Pb$_{4}$SSe$_{2}$Te (R3m, no. 160), at 2 GPa by DFT-PBEsol → lowest optical phonon frequency at Γ (imaginary shown as negative) 41.45 1/cm
SrMgHgN$_{2}$ (I4mm, no. 107) by MACE-MPA-0 (machine-learned potential) → lowest optical phonon frequency at Γ (imaginary shown as negative) -201.0 1/cm